Calculated properties

crystal; space group; case; theory; remark; specific surface energy [J m⁻²]
SrNiSn3; I4mm; (100) surface, no spin; DFT-r2SCAN; -; 0.63
TiNbSbO6; Cc; (31-1) surface; DFT-r2SCAN; -; 0.87
triclinic Be8Sn7GeAs12P4; P1, no. 1; (032)-oriented surface; DFT-r2SCAN; may be polar; 0.92
Cu2RhO5; C2/c; (20-1) surface; DFT-r2SCAN; -; 1.03
Ba3In4Bi4; Immm; (011) surface; r2SCAN+rVV10; -; 0.48
triclinic Sr4Zr3TiO12; P-1, no. 2; (001)-oriented surface; DFT-r2SCAN; -; 1.22
tetragonal NiPdAl2; P4/mmm, no. 123; (103)-oriented surface, non-spin-polarized; DFT-r2SCAN; -; 1.70
tetragonal BeZnSn2As4; I-4, no. 82; (112)-oriented surface; r2SCAN+rVV10; may be polar; 0.96
La5AuTe4; I4/m; (110) surface; r2SCAN+rVV10; -; 0.80
rhombohedral Bi3Sb; R3m, no. 160; (0001)-oriented surface; r2SCAN+D4; -; 0.27
trigonal LiTmTe2; P-3m1, no. 164; (10-11)-oriented surface; r2SCAN+rVV10; -; 0.59
orthorhombic Ba3SnO4; Pnma, no. 62; (210)-oriented surface; DFT-r2SCAN; -; 0.39